DFT results

GaAlSbAs [Pm]
functional: HSE
remark: doubtful: it includes the strain energy of another functional's geometry
ΔE_mix vs. R3m GaAlSb₂ and R3m GaAlAs₂: 35.20 meV per atom